Computed values

| formula | case | method | remark | transition level above valence band of bixbyite In2O3 (+2/+1) [eV] |
|---|---|---|---|---|
| near-interface C_O after H addition in a stack of amorphous Al2O3 on (001)-oriented bixbyite In2O3 | 2.5 Å into the bixbyite In2O3 from interface 1 | r2SCAN | one site in one model; a metastable level in HSE06; includes a wider rearrangement of the stack; the same calculation in HSE06 missed its lab check | 1.57 |